1. ordered Mg0.25Zn0.75Po (space group P-43m): r²SCAN calculated minimum direct band gap 0.452 eV